{"compound": "(2×1)-O/W(110) with 1/2 ML of O at 3-fold sites", "system": "reaction Hf(NMe2)4 → C8H23HfN4* + H* (by C-H scission, on the surface's metal atoms; Hf(NMe2)4 = tetrakis(dimethylamido)hafnium) at a full inhibitor layer of butanethiol (bound by BuSH → C4H9S* + ½ H2; 5.3 per nm²), less one molecule per cell,, 1.70 nm² periodic slab, gas held at 10 Pa", "method": "transition-state theory on optB88-vdW//r2SCAN+rVV10", "remark": "not checked against measurements; a product has no bond to the surface, and might desorb; the reference layer relaxed to a lower form; with estimated vibrations", "log10 of the rate constant of the reverse reaction in s⁻¹ at 250 °C": 3.2}
{"compound": "bare Pt(111)", "system": "(cyclopentadienyl)tris(dimethylamido)hafnium adsorbed, 1.07 nm² cell", "method": "transition-state theory on rev-vdW-DF2//r2SCAN+rVV10", "remark": "this method missed its lab check on desorption; its electronic state is in doubt", "kB T² d ln k_des/dT for molecular desorption at 250 °C [eV]": 2.48, "decadic logarithm of the molecular desorption rate constant in s⁻¹ at 150 °C": -6.2, "decadic logarithm of the molecular desorption rate constant in s⁻¹ at 250 °C": -0.5, "decadic logarithm of the molecular desorption rate constant in s⁻¹ at 350 °C": 3.3, "decadic logarithm of the molecular desorption rate constant in s⁻¹ at 450 °C": 6.0}
{"compound": "bare TiN(100)", "system": "TiBr4 adsorbed on a full inhibitor layer of aniline (bound by aniline → C6H6N* + ½ H2; 4.5 per nm²), less one molecule per cell,, 1.78 nm² cell, gas at 10 Pa", "method": "transition-state theory on r2SCAN+rVV10", "remark": "not checked against measurements; with estimated vibrations", "log₁₀ of the equilibrium fractional surface coverage of the undissociated molecule at 400 °C, reactions excluded": -8.9}
{"compound": "pristine Ru(0001)", "system": "reaction [C2H3O2]* + HfCp2Me2 → Me* + [C2H3O2]Hf(C5H5)2Me* (HfCp2Me2 = bis(cyclopentadienyl)dimethylhafnium) at a full inhibitor layer of acetic acid (bound by AcOH → C2H3O2* + ½ H2; 7.6 per nm²), less one molecule per cell,, 1.57 nm² periodic slab, gas held at 10 Pa", "method": "transition-state theory on r2SCAN+rVV10", "remark": "not checked against measurements; a product has no bond to the surface, and might desorb; an unconfirmed saddle; with estimated vibrations", "log10 of the site-normalised net rate (s⁻¹) at 150 °C, parallel reactions not considered": -19.3, "log10 of the site-normalised net rate (s⁻¹) at 250 °C, parallel reactions not considered": -16.3, "log10 of the site-normalised net rate (s⁻¹) at 350 °C, parallel reactions not considered": -14.2}
{"compound": "native oxide of Co metal (wurtzite CoO(0001) model, 5.7 bridging OH groups per nm²)", "system": "H2 adsorbed on a full inhibitor layer of 3-hexyne (bound by hexyne + H* → C6H11*; 2.8 per nm²), 1.40 nm² supercell", "method": "r2SCAN+rVV10", "minimum distance between hydrogen atoms of the molecule and surface hydrogen atoms [Å]": 2.51, "total Bader charge of the adsorbed molecule [e]": 0.00}
{"compound": "amorphous SiO2 with 4.1 OH per nm²", "system": "reaction O-H* + MoCl5 → O-MoCl4* + HCl at a full inhibitor layer of octylphosphonic acid (bound by OctPO3H2 + OH* → PC8H18O3* + H2O; 4.1 per nm²), less one molecule per cell,, 1.45 nm² cell", "method": "r2SCAN+rVV10", "remark": "not checked against measurements; an unconfirmed saddle; one patch of a glass that a learned potential made; the reference layer relaxed to a lower form; the slab has a lower form", "ΔETS (vs. separated reactants) [eV]": 0.35, "barrier height measured from the adsorbed state [eV]": 1.12, "TS energy on the inhibited surface relative to that on the uninhibited surface, each at its best site [eV]": 0.76}
{"compound": "a-Al2O3 with an OH site density of 7.2 sites/nm²", "system": "reaction O-H* + SiHCl3 → O-SiCl3* + H2, 1.11 nm² supercell", "method": "optB88-vdW//r2SCAN+rVV10", "remark": "not checked against measurements; one patch of a glass that a learned potential made; other bonds change too; the slab has a lower form", "energy change of reaction from isolated reactants to adsorbed products [eV]": -1.44}
{"compound": "Si(100)-(2×1) with one Si–OH and one Si–H per dimer and all Si–OH sites along the same edge of the row", "system": "reaction Si-H* + Ru(tmm)(CO)3 → Si-Ru(CO)3(tmm·H)* (Ru(tmm)(CO)3 = tricarbonyl(trimethylenemethane)ruthenium) at a full inhibitor layer of (dimethylamino)trimethylsilane (bound by SiMe3(NMe2) + H* → SiC3H9* + C2H7N; 3.4 per nm²), less one molecule per cell,, 1.18 nm² periodic slab, gas held at 10 Pa", "method": "transition-state theory on rev-vdW-DF2//r2SCAN+rVV10", "remark": "not checked against measurements; its electronic state is in doubt; with estimated vibrations", "log10 k_fwd (k_fwd in s⁻¹, adsorbed reactant) at 250 °C": -15.1}